Formula & System & Method & Remark & Isotropic hyperfine coupling constant A_iso of the 14N nucleus with the most spin density, charge state +3 [MHz] \\
\hline
V_O–N pair near the monoclinic HfO2(001)/amorphous SiO2 heterointerface & 1.5 Å into the monoclinic HfO2 from interface 1 & HSE & one site in one model; the defect moves or rebonds away from this site; this method missed its lab check & 29.5 \\